Computed values

intermetallic La2Pd4GaAl in P-3m1 by DFT (r2SCAN) -> Ga 4s electron count per atom (filled states) 1.2, occupied Ga 4s band center relative to the Fermi level -6.84 eV, Ga 4p electron count per atom (filled states) 2.1, occupied Ga 4p band center relative to the Fermi level -2.84 eV, Al 3p electron count per atom (filled states) 2.0, occupied Al 3p band center relative to the Fermi level -2.82 eV
La2I5 (lanthanum iodide) in P21/m by r²SCAN+rVV10 -> highest spin moment in any atom-centred sphere 0.20 Bohr magnetons
intermetallic Hf2VMn3 in R-3m by DFT (r2SCAN) -> electric field gradient V_zz at Hf -4.43 ×10²¹ V/m², η_Q(Hf) 0.00, absolute value of the nuclear quadrupole coupling constant of hafnium 361 MHz, highest-frequency Hf NQR line 77.4 MHz, electric field gradient V_zz at V -0.95 ×10²¹ V/m², η_Q(V) 0.00
Sr2HgBiP (strontium mercury bismuth phosphide) in P21/m by r²SCAN+rVV10 -> formation energy -0.91 eV/atom
Ba3SnP3 (barium tin phosphide) in P21/c by r²SCAN+rVV10 -> m_e* 0.90 m₀
CsSrCuI4 (cesium strontium copper iodide) in P21/m by r²SCAN+rVV10 -> energy above the convex hull 15 meV atom⁻¹, cohesive energy (E_coh) 3.22 eV/atom, volumetric mass density 4.75 g cm⁻³, E_form (SOC) -1.390 eV/atom
Ca2Te3O8 in C2/c by DFT (r2SCAN) -> volume per atom 18.6 Å3/atom
Ca5Ag2Sn5 in C2/m by DFT (r2SCAN) -> calculated fundamental gap including spin–orbit effects 0.00 eV
Rh2Te3 (rhodium telluride) in R-3c by DFT (r2SCAN) -> formation energy -0.43 eV/atom
PaVCo2H6 in R-3m by DFT (r2SCAN) -> density of states at the Fermi level with spin-orbit coupling 0.23 per eV per atom
intermetallic NiPt3Al2 in Cmmm by DFT (r2SCAN) -> electric field gradient V_zz at Ni 1.51 ×10²¹ V/m², η_Q(Ni) 0.59, absolute value of the nuclear quadrupole coupling constant of nickel 5.90 MHz, highest-frequency Ni NQR line 3.11 MHz, electric field gradient V_zz at Al -0.55 ×10²¹ V/m², η_Q(Al) 0.05
intermetallic ErV6Sn6 in P6/mmm by DFT (r2SCAN) -> electric field gradient V_zz at V -6.00 ×10²¹ V/m², η_Q(V) 0.95, absolute value of the nuclear quadrupole coupling constant of vanadium 7.54 MHz, highest-frequency V NQR line 1.46 MHz
NiThI (nickel thorium iodide) in C2/m by r²SCAN+rVV10 -> bare conduction-electron plasma energy E_p 1.74 eV, smallest eigenvalue of the unscreened plasma frequency tensor 0.27 eV, lowest plasmon energy 14.91 eV, fraction of incident sunlight absorbed by an opaque specimen 64 %, visible light transmittance of a 10 nm film 46 %, spectral width of the hyperbolic regime 0.00 eV
Hf4CuP in P4/mcc by DFT (r2SCAN) -> formation energy -0.57 eV/atom
Pb4Gd3BiO14 (lead gadolinium bismuth oxide) in R-3m by DFT (r2SCAN) -> effective DOS N_v (T = 300 K) 7.5e+19 per cm³, valence-band separation E_v1 − E_v2 within the VBM spin channel 0.00 eV, absolute VBM↑–VBM↓ separation 0.06 eV
RbKMnCl4 in P21/m by r²SCAN+U+rVV10 -> electric field gradient V_zz at Rb -1.68 ×10²¹ V/m², η_Q(Rb) 0.38, absolute value of the nuclear quadrupole coupling constant of rubidium 5.42 MHz, highest-frequency Rb NQR line 2.78 MHz, electric field gradient V_zz at K -1.09 ×10²¹ V/m², η_Q(K) 0.66
C5H6AgClN4O6 in P-1 by hybrid DFT (HSE06) -> calculated VBM–CBM gap 3.99 eV
Pt6Zn5Ga in Immm by DFT (r2SCAN) -> Ga 4p electron count per atom (filled states) 2.6, occupied Ga 4p band center relative to the Fermi level -4.97 eV
intermetallic La2Au4InGa3 in P-4m2 by DFT (r2SCAN) -> In 5s electron count per atom (filled states) 1.2, occupied In 5s band center relative to the Fermi level -5.88 eV, In 5p electron count per atom (filled states) 2.2, occupied In 5p band center relative to the Fermi level -3.17 eV, Ga 4s electron count per atom (filled states) 1.3, occupied Ga 4s band center relative to the Fermi level -6.49 eV
C9H3Cl3O3 in P212121 by r²SCAN+rVV10 -> formation energy -0.34 eV/atom
Pd6Cu2Zn in Fmmm by DFT (r2SCAN) -> average interband ε₂ between 800 and 2500 nm 32
LaAl3AmO7 (lanthanum aluminum americium oxide) in P21 by DFT (r2SCAN) -> average net Bader charge per La atom 2.20 e, average net Bader charge per Al atom 2.55 e, average net Bader charge per Am atom 1.63 e, average net Bader charge per O atom -1.64 e
La4Pt2In5 in P2/m by DFT (r2SCAN) -> shear modulus G 24.6 GPa, Young's modulus (Y) 64.8 GPa, Poisson's ratio σ 0.32, volumetric mass density 8.30 g cm⁻³, hydrostatic bulk modulus 58.4 GPa, universal elastic anisotropy index 0.84
AgAl11O17 (silver aluminum oxide) in Ama2 by r²SCAN shifted to the HSE06 gap -> energy at which direct absorption first reaches 1 per micrometre 5.64 eV, calculated absorption threshold measured from the band-gap energy 0.73 eV, energy at which direct absorption first reaches 10 per micrometre 6.76 eV, direct contribution to the absorption coefficient at 589 nm 0.00 per μm, ideal PCE at 0.5 μm absorber thickness (direct transitions only) 0.0 %
Sc3Zr in P63/mmc by DFT (r2SCAN) -> 400–700 nm absorption cross section per volume of a sphere in water in the small-particle limit 15 μm²/μm³, 700–1350 nm absorption cross section per volume of a sphere in water in the small-particle limit 5.2 μm²/μm³
Ag6ZnIn in R-3 by DFT (r2SCAN) -> bare conduction-electron plasma energy E_p 7.77 eV, smallest eigenvalue of the unscreened plasma frequency tensor 7.17 eV, lowest plasmon energy 7.23 eV, plasmonic quality factor −ε_1/ε_2 at 633 nm 1.5, fraction of incident sunlight absorbed by an opaque specimen 18 %, visible light transmittance of a 10 nm film 27 %
NaCa2TiCl8 (sodium calcium titanium chloride) in P2/m by r²SCAN+U+rVV10 -> energy above the convex hull 31 meV atom⁻¹, volumetric mass density 2.37 g cm⁻³
KLi2UBr6 (potassium lithium uranium bromide) in C2/c by r²SCAN+U -> saturation magnetisation μ_0M_s 0.096 T
AgVTeO5 in P21/c by DFT (r2SCAN) -> calculated smallest direct band-gap energy E_g,dir 2.72 eV, calculated fundamental gap including spin–orbit effects 2.60 eV
Au3Ga2Sn in Pmma by DFT (r2SCAN) -> Au 5d electron count per atom (filled states) 9.6, occupied Au 5d band center relative to the Fermi level -5.04 eV, Ga 4s electron count per atom (filled states) 1.4, occupied Ga 4s band center relative to the Fermi level -6.32 eV, Ga 4p electron count per atom (filled states) 2.1, occupied Ga 4p band center relative to the Fermi level -3.91 eV
intermetallic BaSr2In in Immm by DFT (r2SCAN) -> saturation magnetisation μ_0M_s 0.047 T, spin polarization at E_F 36 %
Cs2KCuCl6 (cesium potassium copper chloride) in Fm-3m by r²SCAN+rVV10 -> Bader volume averaged over Cs sites 38.4 Å^3, Bader volume averaged over K sites 18.8 Å^3, Bader volume averaged over Cu sites 9.2 Å^3, Bader volume averaged over Cl sites 31.3 Å^3